Calculated properties

According to PBEsol ΔSCF on r2SCAN+rVV10 geometries, a C atom (in C2H8NOSi; bonded to 3 H and N; one of 2 alike) of the adsorbed product of the step O-SiH(NMe2)2* + H2O → O-SiH(NMe2)(OH)* + HNMe2 (earlier: SiH(NMe2)3 binds at O-H and loses NMe2 as HNMe2) on α-cristobalite SiO2(101) with 4.9 single silanols per nm² (coverage 0.61 per nm²) (remark: not checked against measurements; the product may have lower forms) has a core-level C 1s binding-energy shift (relative to C bonded to 3 H and N in gaseous SiH(NMe2)3) of 0.15 eV.